Mg₂NbPt₃ (P4/mmm) / r2SCAN / nearest-neighbour bond length d(Mg–Pt) 2.72 angstrom / nearest-neighbour bond length d(Nb–Pt) 2.81 angstrom